Computed values

zinc-blende gallium monoarsenide (F-43m), arsenic self-interstitial, charge 0, spin 1/2, about Cs symmetry, nucleus: As with 3 Ga at 2.35 to 2.73 Å and 1 As at 2.38 Å, part of the defect and with the most spin; DD-PBE0 on HSE06 geometries; quadrupole coupling eQVzz/h of ⁷⁵As: -147 MHz; net spin on the atom (in its Voronoi cell): 0.370 electrons